Computed values

Sc2Ru4GaTl (#123) / PET-MAD-S 1.6 (machine-learned potential) / frequency of the lowest Γ-point optical mode (negative values denote imaginary frequencies) 83.82 cm⁻¹
Cr2Ru3Rh3Cd4 (#47) / MACE-MPA-0 (machine-learned potential) / frequency of the lowest Γ-point optical mode (negative values denote imaginary frequencies) -53.88 cm⁻¹
YCuAlGa (#36) / hybrid DFT (HSE06) / frequency of the lowest Γ-point optical mode (negative values denote imaginary frequencies) 96.75 cm⁻¹
LaPt2Zn2 (#123) / MACE-MPA-0 (machine-learned potential) / frequency of the lowest Γ-point optical mode (negative values denote imaginary frequencies) 66.68 cm⁻¹
RhNiAl (#156) / DFT-PBEsol / frequency of the lowest Γ-point optical mode (negative values denote imaginary frequencies) 75.05 cm⁻¹
BeCd5Te6 (#156) / DFT-PBEsol / frequency of the lowest Γ-point optical mode (negative values denote imaginary frequencies) 19.27 cm⁻¹
PbSiAs2 (#122) / vdW-DF-cx / frequency of the lowest Γ-point optical mode (negative values denote imaginary frequencies) 43.89 cm⁻¹
Zr3PtPdNiCd3 (P-62m) / MACE-MPA-0 (machine-learned potential) / frequency of the lowest Γ-point optical mode (negative values denote imaginary frequencies) -49.55 cm⁻¹
In4NP2As (#156) / MACE-MPA-0 (machine-learned potential) / frequency of the lowest Γ-point optical mode (negative values denote imaginary frequencies) 20.55 cm⁻¹
Zn6SSe2Te3 (#6) / PET-OMat-S (machine-learned potential) / frequency of the lowest Γ-point optical mode (negative values denote imaginary frequencies) 38.17 cm⁻¹
C10H12Br2CuN4O2 (#2), 1 GPa / r2SCAN+D3(BJ) / frequency of the lowest Γ-point optical mode (negative values denote imaginary frequencies) 41.11 cm⁻¹
Ag2ReF6 (#164) / SevenNet-0+D3(BJ) (machine-learned potential) (remark: doubtful: it relaxed to a cell whose proportions differ from the given one's by over 8%) / frequency of the lowest Γ-point optical mode (negative values denote imaginary frequencies) -85.01 cm⁻¹
MgPbSeTe (#25) / DFT-PBEsol / frequency of the lowest Γ-point optical mode (negative values denote imaginary frequencies) 47.03 cm⁻¹
PtCu5Al4 (P3m1) / EAM (force field) / frequency of the lowest Γ-point optical mode (negative values denote imaginary frequencies) 24.92 cm⁻¹
Pb5MgSeTe5 (P3m1) / GFN1-xTB (tight binding) / frequency of the lowest Γ-point optical mode (negative values denote imaginary frequencies) 34.96 cm⁻¹
NaAuSe (P63/mmc) / DFT-PBEsol / frequency of the lowest Γ-point optical mode (negative values denote imaginary frequencies) 28.91 cm⁻¹
MnCo6 (C2/m) / SevenNet-l3i5 (machine-learned potential) / frequency of the lowest Γ-point optical mode (negative values denote imaginary frequencies) 97.29 cm⁻¹
Mn3VRh4 (#229) / DFT-PBEsol / frequency of the lowest Γ-point optical mode (negative values denote imaginary frequencies) 103.1 cm⁻¹
hcp copper / DFT (LDA) / frequency of the lowest Γ-point optical mode (negative values denote imaginary frequencies) 117.9 cm⁻¹
BaCu2S2 (I4/mmm), +1.5% uniaxial strain along [110] / DFT-PBEsol / frequency of the lowest Γ-point optical mode (negative values denote imaginary frequencies) 68.79 cm⁻¹
Ag6Cu (R-3) / hybrid DFT (HSE06) / frequency of the lowest Γ-point optical mode (negative values denote imaginary frequencies) 83.46 cm⁻¹
C26H10F4S4 (#14), 2 GPa / PET-MAD-S 1.6+D3(BJ) (machine-learned potential) / frequency of the lowest Γ-point optical mode (negative values denote imaginary frequencies) 23.95 cm⁻¹
PdSi2 (#58) / PET-MAD-S 1.6 (machine-learned potential) / frequency of the lowest Γ-point optical mode (negative values denote imaginary frequencies) 84.02 cm⁻¹
ZnAlSbSe (R3m) / PET-OMat-S (machine-learned potential) / frequency of the lowest Γ-point optical mode (negative values denote imaginary frequencies) 50.57 cm⁻¹
Ta4Pd (#87) / BEEF-vdW / frequency of the lowest Γ-point optical mode (negative values denote imaginary frequencies) 115.4 cm⁻¹
KPbF3 (#221) / SevenNet-l3i5 (machine-learned potential) / frequency of the lowest Γ-point optical mode (negative values denote imaginary frequencies) -85.98 cm⁻¹
Sr2FeTaO6 (#123) / PET-OMat-S (machine-learned potential) / frequency of the lowest Γ-point optical mode (negative values denote imaginary frequencies) 70.89 cm⁻¹
VPd7 (#225) / DFT-PBEsol / frequency of the lowest Γ-point optical mode (negative values denote imaginary frequencies) 46.21 cm⁻¹
AuCu3-type YSn3 (#221) / AM05 / frequency of the lowest Γ-point optical mode (negative values denote imaginary frequencies) 75.08 cm⁻¹
MoRuCo (#11) / DFT-PBEsol / frequency of the lowest Γ-point optical mode (negative values denote imaginary frequencies) 160.9 cm⁻¹
Cd4S2SeTe (#156), -2% [0001] uniaxial strain / MACE-MPA-0 (machine-learned potential) / frequency of the lowest Γ-point optical mode (negative values denote imaginary frequencies) 26.37 cm⁻¹
Ag7Ga (#47) / GFN1-xTB (tight binding) / frequency of the lowest Γ-point optical mode (negative values denote imaginary frequencies) 24.54 cm⁻¹